Simulation summary

| crystal | case | theory | volume per cation [Å3] | axial ratio c/a | mean wurtzite u value | σ_∥ (mean in-plane stress, tensile positive) [GPa] |
|---|---|---|---|---|---|---|
| (Zn, Hf)-codoped w-GaN with Zn on 16.7% and Hf on 16.7% of cation sites | (0001) film, ε_xx = ε_yy = +2%, single SQS cell (Ga₃₂Zn₈Hf₈N₄₈) | r²SCAN+rVV10 | 24.50 | 1.541 | 0.3894 | 6.3 |